First-principles data

| crystal | symmetry | method | lowest optical phonon at the zone centre (negative if imaginary) [cm⁻¹] |
|---|---|---|---|
| Mg4STe3 | R3m | PET-OMAD-S (machine-learned potential) | 28.51 |
| CdZn₃Se₃Te | R3m | r2SCAN meta-GGA | 31.25 |
| Ca₂ScN₃ | Immm | MACE-MPA-0 (machine-learned potential) | 114.3 |
| TaIr5 | Cmmm | DFT (PBEsol) | 121.1 |